{"formula": "formation of AlBrCl2(H2O) and SbH3 from HBr and AlCl2(SbH2)(H2O) in aqueous solution", "case": "solutes in molecular (undissociated) form, 1 M in pure water, implicit solvation only", "xc": "ωB97M-V/C-PCM//B3LYP-D4", "remark": "checked against only a few measurements", "Gibbs energy of reaction at 25 °C [kJ/mol]": -105.8}
{"formula": "formation of SiH3(CH3) and SiF3(ONH2) from SiF3(CH2SiH3) and NH2OH in aqueous solution", "case": "solutes in molecular (undissociated) form, 1 M in pure water, implicit solvation only", "xc": "PBE0-D3(BJ)/SMD//B3LYP-D4", "remark": "checked against only a few measurements", "Gibbs energy of reaction at 25 °C [kJ/mol]": -56.2}
{"formula": "formation of Hf(OH)(OOH)(OSiH3)2 and SiH3(OH) from H2O2 and Hf(OH)(OSiH3)3 in aqueous solution", "case": "solutes in molecular (undissociated) form, 1 M in pure water, implicit solvation only", "xc": "ωB97M-V/SMD//B3LYP-D4", "remark": "checked against only a few measurements", "Gibbs energy of reaction at 25 °C [kJ/mol]": 12.3, "electronic energy of reaction [kJ/mol]": 12.7}
{"formula": "formation of H2O and GeH2F(OSiH3) from H2O2 and GeH2F(SiH3) in aqueous solution", "case": "solutes in molecular (undissociated) form, 1 M in pure water, implicit solvation only", "xc": "r2SCAN-D4/SMD//B3LYP-D4", "remark": "checked against only a few measurements", "Gibbs energy of reaction at 25 °C [kJ/mol]": -438.1}
{"formula": "aqueous transformation of the reactants H2O and Sc(OH)2(NHScF(OH)(H2O))(H2O) into the products Sc(OH)2(NH2)(H2O) and ScF(OH)2(H2O)", "case": "solutes in molecular (undissociated) form, 1 M in pure water, implicit solvation only", "xc": "DLPNO-CCSD(T)/CBS//B3LYP-D4 plus ωB97M-V/SMD solvation", "remark": "checked against only a few measurements", "Gibbs energy of reaction at 25 °C [kJ/mol]": -46.9}
{"formula": "formation of GeH4 and GeF2(OH)2 from HF and GeF(OH)2(GeH3) in aqueous solution", "case": "solutes in molecular (undissociated) form, 1 M in pure water, implicit solvation only", "xc": "LC-ωPBE-D3(BJ)/SMD//B3LYP-D4", "remark": "checked against only a few measurements; the continuum hydrates HF too weakly", "Gibbs energy of reaction at 25 °C [kJ/mol]": -13.7}
{"formula": "formation of SiH3(CH3) and SiF2(OH)(ONH2) from NH2OH and SiF2(OH)(CH2SiH3) in aqueous solution", "case": "solutes in molecular (undissociated) form, 1 M in pure water, implicit solvation only", "xc": "LC-ωPBE-D3(BJ)/SMD//B3LYP-D4", "remark": "checked against only a few measurements", "Gibbs energy of reaction at 25 °C [kJ/mol]": -60.9}
{"formula": "formation of SiF2(OH)(OCH3) and H2SO4 from SiF2(OH)(CH3) and S(O)2(OH)(OOH) in aqueous solution", "case": "solutes in molecular (undissociated) form, 1 M in pure water, implicit solvation only", "xc": "ωB97M-V/SMD//B3LYP-D4", "remark": "checked against only a few measurements", "Gibbs energy of reaction at 25 °C [kJ/mol]": -337.3, "electronic energy of reaction [kJ/mol]": -342.7}